Computed values

formula & symmetry & case & functional & remark & result \\
\hline
ZnPbTi₄N₂ & P6̄m2 & neutral vacant nitrogen site, 32-site supercell & DFT-r2SCAN & - & D(E) averaged from about 0.4 eV below to about 0.4 eV above EF 0.606 states/eV per atom \\
Ti₅Re₂Mo & Pmm2 & - & DFT-HSE06 & - & D(E) averaged from about 0.4 eV below to about 0.4 eV above EF 0.811 states/eV per atom; mixing enthalpy with respect to Pmm2 Ti₅Mo₃ and Pmm2 Ti₅Re₃ -22.28 meV per atom \\
TaSnS₄ & P2₁/m & - & DFT-r2SCAN & - & D(E) averaged from about 0.4 eV below to about 0.4 eV above EF 0.251 states/eV per atom \\
XA-type Fe₂CoSi & - & (1 1 0) surface plane, film thickness 5.9 Å & r2SCAN+rVV10 & - & net spin moment 1.63 Bohr magnetons per atom \\
AgInSn₃ & C2/m & (0 0 1) surface plane, film thickness 11.6 Å & DFT (LDA) & - & WF 4.32 eV \\
SrAlVO₅ & C2/c & - & DFT-r2SCAN & - & calculated width of the largest electronic gap close to EF 2.644 eV; calculated occupied-unoccupied gap 2.644 eV \\
SrBe2P2 & I4/mmm & (100) surface, 9.1 Å film & LAK & - & valence band maximum below the vacuum level 4.14 eV \\
SnSSe & P6₃mc & - & rev-vdW-DF2 & - & atomic volume 24.8 Å^3/atom \\
ZrNiCuSi2 & I-4m2 & (100) surface, 3.7 Å film & DFT-r2SCAN & - & D(E) averaged from about 0.2 eV below to about 0.2 eV above EF 0.449 states/eV per atom \\
Y₅SiSe₅ & C2/m & (1 0 0) surface plane, film thickness 12.1 Å & DFT-r2SCAN & - & surface energy 1.26 J m⁻² \\
TlSbP₂S₆ & P2₁ & substitutional indium on the thallium site, 1 in every 4 substituted & AM05 & doubtful: it includes the strain energy of another functional's geometry & substitutional energy 0.44 eV \\
Ti6PtTe2 & P-62m & neutral Pt-on-Te antisite, 27-atom cell, from the pure elements & optB88-vdW & doubtful: it includes the strain energy of another functional's geometry & E_form -0.63 eV \\